rVV10 predicts that C10H24Cu2N4O8 (space group #2) (pressurized to 1 GPa) (remark: not the ground state) has a total magnetic moment per atom of 0.00 μ_B/atom.